DFT results

crystal & space group & method & remark & CaO–CaTe mixing energy (Fm-3m endmembers as reference) [meV atom⁻¹] \\
\hline
Ca2TeO & P4/mmm, #123 & SOGGA & doubtful: the cell and its end members may not have kept one structure & 683.2 \\